* SiCl₃I on Si-terminated C54-TiSi₂(111): rev-vdW-DF2 longest Cl-Si bond length within the adsorbate 2.05 Å, Si-I bond length within the adsorbate 2.44 Å
* O in place of one Ni atom in the top plane of the ferromagnetic Ni(100) surface, O relaxes off the site: RPBE on rescaled rev-vdW-DF2 geometries (remark: the same calculation in rev-vdW-DF2 missed its lab check on pure metals) substitution energy (O taken from gaseous H2O minus H2, Ni returned to ferromagnetic solid Ni) 0.47 eV, segregation energy (from the like site 5.2 Å deep, negative if this site is favored) -2.83 eV
* amorphous Al2O3 with 7.2 OH per nm², inhibitor layer of N,N-dimethylaniline (bound by PhNMe2 → PhNMe2*), 1.11 nm² cell: ωB97M-V//r2SCAN+rVV10 (remark: r2SCAN+rVV10 missed its lab check on layers' densities and losses; another form might fill its gaps; one patch of a glass that a learned potential made; the slab has a lower form; this layer may not form) reaction energy per added molecule (from 0 to 0.9 per nm²) -1.58 eV
* gas-phase reaction Si(CH3)3(N(CH3)2) + Si(CH3)(OSiH3)3 → Si(CH3)4 + Si(OSiH3)3(N(CH3)2), second reactant: a molecular model of a methyl; surface modeled: a low-k organosilicate: ωB97X-D3(BJ) reaction entropy at 298 K and 1 bar -8.8 J/(mol K), zero-point contribution to the reaction enthalpy -0.2 kJ/mol
* the gas-phase dissociation SiCl2(NCMe) → SiCl2 + MeCN, NCMe: acetonitrile: B2GP-PLYP-D3(BJ)//ωB97X-D3(BJ) (remark: not checked against measurements) bond dissociation energy at 0 K 0.45 eV
* isolated neutral Be–K diatomic system, lowest electronic state found, the interaction energy over the bare nuclei's repulsion: scalar-relativistic r2SCAN (remark: not checked against measurements) screening function (2.2 Å apart) 0.00215, screening function (2.4 Å apart) 0.00121, screening function (2.6 Å apart) 0.000432, screening function (2.8 Å apart) -0.000320, screening function (3 Å apart) -0.000796
* monolayer GaSe-type AlS on a polar monolayer of CuInP2S6, √3×√3 on 1×1 cells, rotated by 30°, the polar layer strained to fit, the polar layer's dipole towards GaSe-type AlS, which lies on its side with the Cu: optB86b-vdW (remark: not checked against measurements) valence band maximum relative to the vacuum above -5.995 eV, conduction band minimum relative to the vacuum above -4.363 eV
* H-covered GaN(0001), strained by +3.0% in its plane, reaction H* + H* → H2(g) (recombinative desorption) at two neighbouring top atoms (Ga-H and Ga-H), H on three top atoms in four, 1.11 nm² cell: transition-state theory on r2SCAN+rVV10 (remark: this method missed its lab check on barriers) log10 of the rate constant of crossing the barrier in s⁻¹ (700 °C) 2.0, log10 of the rate constant of crossing the barrier in s⁻¹ (900 °C) 4.2, log10 of the rate constant of crossing the barrier in s⁻¹ (1100 °C) 5.7
* H at an interstitial site in amorphous In-Zn oxide (In:Zn = 1:2 at. ratio), charge +1, as a hydroxyl whose O is bonded to Zn at 2.11 Å, Zn at 2.13 Å, In at 2.32 Å, with the next O 1.89 Å from H: DFT (r2SCAN) (remark: a learned potential made the glass; this method's wavenumbers just missed their lab check) harmonic O-H stretch wavenumber 3289 cm-1, O-H bond length 0.989 Å, Bader charge of H 0.60 e
* amorphous In-Ga-Zn oxide (In:Ga:Zn = 1:3:6), Ga atom (bonded to 4 O; 3.29 Å from the defect) at an O vacancy (charge 0; the missing O was bonded to 1 Ga and 2 Zn; nearest metals Zn at 1.6 Å, Ga at 1.6 Å, Zn at 2.2 Å, Zn at 2.6 Å and Ga at 3.3 Å): DFT (r2SCAN) (remark: such values missed their lab check; a learned potential made the glass) quadrupole coupling C_Q of ⁷¹Ga 26.1 MHz, field-gradient asymmetry η 0.30
* amorphous WO₃, OH coverage 4.1 nm⁻² (native WOx model), (dimethylamino)trimethylsilane adsorbed, 1.46 nm² cell: r2SCAN+rVV10 (remark: not checked against measurements; one patch of a glass that a learned potential made) molecular adsorption energy (negative if bound) -0.90 eV
* bare m-ZrO₂(1̄11) surface, surface Zr atom (bonded to 6 O; 1.4 Å below the surface's top heavy atom; one of 9 alike): r2SCAN ΔSCF on r2SCAN+rVV10 geometries (remark: its lab check passed, but had no case like this; less sure for a transition metal in a compound) core-level Zr 3d5/2 binding-energy shift (relative to the substrate's own line) 0.02 eV, initial-state part of the Zr 3d5/2 shift (relative to the substrate's own line) -0.08 eV, final-state (screening) part of the Zr 3d5/2 shift (relative to the substrate's own line) 0.10 eV